Calculated properties

According to BLYP, the (010) face of monoclinic KO3Cl (space group P21/m) (8.4 Å thin film) has an E_vac − E_VBM of 6.56 eV.
According to DFT (PBEsol), the (010) face of monoclinic TiZrO4 (space group P21/m) (3.6 Å thin film) has an E_vac − E_VBM of 7.73 eV.
According to DFT (PBE), a sheet of Pt4Se3STe4 (remark: doubtful) has an E_vac − E_VBM of 5.73 eV.
According to PBE+D3(BJ), an atomically thin sheet of monoclinic PtSnS2Se2 (space group C2/m) (2 ML) has an E_vac − E_VBM of 5.69 eV.
At the DFT (PBEsol) level, an atomically thin sheet of CoCrS2Br2 shows an E_vac − E_VBM of 5.74 eV.
At the DFT (PBEsol) level, the (010) face of monoclinic GaIn3N4 (space group Cm) (3.4 Å thin film) shows an E_vac − E_VBM of 5.42 eV.
At the HSE03 level, an atomically thin sheet of rhombohedral NiBr2 (space group R-3m) (3 ML) shows an E_vac − E_VBM of 7.21 eV.
According to PBE+D3(BJ), the (11-20) face of trigonal GeSi2C2Sn (space group P3m1) (5.2 Å thin film) has an E_vac − E_VBM of 4.58 eV.
According to HSE06@PBE, the (11-20) face of rhombohedral PbSiC2 (space group R3m) (6.8 Å thin film) (remark: doubtful: the step to a band edge, which was taken from another method's bands, may not hold here) has an E_vac − E_VBM of 4.02 eV.
At the DFT (PBE) level, the (010) face of monoclinic Ga3AlAs2Bi2 (space group Cm) (4.3 Å thin film) shows an E_vac − E_VBM of 4.83 eV.
At the DFT (PBE) level, the (010) face of orthorhombic Nb2O5 (space group Pmmn) (19.3 Å thin film) shows an E_vac − E_VBM of 5.89 eV. In experiments on Nb2O5 (phase not stated), the ionisation energy is 7.79 eV.
At the HSEsol level, the (010) face of monoclinic SnGe4Te5 (space group Cm) (8.4 Å thin film) shows an E_vac − E_VBM of 4.85 eV.
At the rSCAN level, the (100) surface of KZnBi (space group P4/nmm) (4.7 Å film) shows an E_vac − E_VBM of 2.91 eV.
At the DFT (PBE) level, the (10-10) face of hexagonal Hf3As2S3 (space group P-62m) (6.2 Å thin film) shows an E_vac − E_VBM of 3.64 eV.
At the PBEsol+D3(BJ) level, an atomically thin sheet of monoclinic AlBr3 (space group C2/m) (2 ML) shows an E_vac − E_VBM of 6.61 eV.
At the PBE+D3(BJ) level, the (110) surface of rock-salt LiCl (space group Fm-3m) (7.2 Å film) shows an E_vac − E_VBM of 6.79 eV.